First-principles data

bare TiN(100) surface, reaction [C5H4N]* + Ru(EtCp)(dmpd) → dmpd* + [C5H4N]Ru(EtCp)* (Ru(EtCp)(dmpd) = (2,4-dimethylpentadienyl)(ethylcyclopentadienyl)ruthenium) at a full inhibitor layer of pyridine (bound by pyridine → C5H4N* + ½ H2; 4.5 per nm²), 1.78 nm² supercell, gas pressure 10 Pa
functional: transition-state theory on r²SCAN+rVV10
remark: not checked against measurements; from a constrained structure, not a true saddle; with estimated vibrations
Arrhenius activation energy of the reaction from the adsorbed state (250 °C): 7.38 eV
log10 of the prefactor of the reaction from the adsorbed state in s⁻¹ (250 °C): 13.6
log10 of the rate constant of the reaction from the adsorbed state in s⁻¹ (250 °C): -57.6
log10 of the reaction probability per collision (250 °C): -71.4

pseudomorphic Ti on TiN(111), with a full layer of O in the places of the next N, 1 monolayer
functional: r²SCAN+rVV10
remark: an idealized termination
work function: 4.38 eV
shortest distance from the first layer to substrate O: 2.16 Å
magnitude of the top layer's Hirshfeld spin moment per atom: 0.91 μB
top layer's d-band centre relative to the Fermi level: 0.78 eV

the reaction MoI2* → MoI* + I* on Si-terminated hexagonal MoSi2(10-11)
functional: harmonic transition-state theory on RPBE//rev-vdW-DF2
remark: the surface itself rearranges
log10 of the forward rate constant in s⁻¹ (200 °C): 8.7
log10 of the forward rate constant in s⁻¹ (300 °C): 9.3
log10 of the forward rate constant in s⁻¹ (400 °C): 9.7
log10 of the backward rate constant in s⁻¹ (300 °C, per site at unit coverages): 7.9

β-silicon carbide, Ga_{Si} defect, defect charge -1, concentration 1e20 cm⁻³, carrier-phonon scattering not included
functional: PBEsol (partly with r²SCAN force constants) + T-matrix and Boltzmann transport
remark: the same calculation in r2SCAN missed its lab check on dopants that give free carriers
mean phonon-defect scattering rate from the mass change alone (2 THz): 0.19 ns⁻¹
mean phonon-defect scattering rate from the mass change alone (3 THz): 1.2 ns⁻¹
mean phonon-defect scattering rate from the mass change alone (4 THz): 5.9 ns⁻¹
mean phonon-defect scattering rate from the mass change alone (6 THz): 110 ns⁻¹
mean phonon-defect scattering rate from the mass change alone (8 THz): 95 ns⁻¹
mean phonon-defect scattering rate from the mass change alone (12 THz): 48 ns⁻¹

wurtzite gallium(III) nitride, Ge_{Ga}–O_{N} pair, lowest-energy configuration for each charge state
functional: DD-r²SCAN
remark: the pair may not be bound; not checked against measurements
relaxation volume (charge +2, Fermi level at the valence band top): 1.0 Å³
relaxation volume (charge +2, Fermi level at the conduction band bottom): 13.1 Å³
slope of the formation energy with tensile biaxial strain in the (001) plane (charge +2, Fermi level at the valence band top): -83 meV/%
slope of the formation energy with tensile strain under uniaxial stress along [100] (charge +2, Fermi level at the valence band top): -28 meV/%

gaseous TaO(NH2)⁻, doublet, anion of: amidooxotantalum
functional: ωB97X-D3(BJ)
zero-point energy: 0.698 eV
highest harmonic wavenumber: 3651 cm-1

gas-phase ion-pair formation e⁻ + SiF(OEt) → Si(OEt)⁺ + F⁻ + e⁻
functional: B2GP-PLYP-D3(BJ)//ωB97X-D3(BJ)
remark: not checked against measurements
thermochemical threshold energy at 0 K: 9.12 eV

a single Mo adatom on Mo(110) with Ag in a quarter of its top layer
functional: transition-state theory on RPBE with r²SCAN+rVV10's prefactor
remark: not checked against measurements; the added element's arrangement is assumed
rate per path of hopping in the easiest direction (25 °C): 9.1e-15 s⁻¹
rate per path of hopping in the easiest direction (100 °C): 2.3e-09 s⁻¹
rate per path of hopping in the easiest direction (250 °C): 0.0034 s⁻¹
rate per path of hopping in the easiest direction (400 °C): 9.0 s⁻¹